DFT results

transition-state theory on optB88-vdW//r2SCAN+rVV10 run on amorphous SiO2 surface bearing 4.1 OH groups per nm², reaction O-[C3H9Si]* + HfI4 → O-HfI3* + [C3H9Si]I at a full inhibitor layer of (dimethylamino)trimethylsilane (bound by SiMe3(NMe2) + H* → SiC3H9* + C2H7N; 2.8 per nm²), less one molecule per cell,, A = 1.45 nm², P = 10 Pa (remark: not checked against measurements; an unconfirmed saddle; one patch of a glass that a learned potential made; the slab has a lower form; with estimated vibrations) finished: log₁₀ of the net reaction rate per surface site (s⁻¹) at 150 °C, side reactions ignored = -17.8, log₁₀ of the net reaction rate per surface site (s⁻¹) at 250 °C, side reactions ignored = -14.7, log₁₀ of the net reaction rate per surface site (s⁻¹) at 350 °C, side reactions ignored = -12.5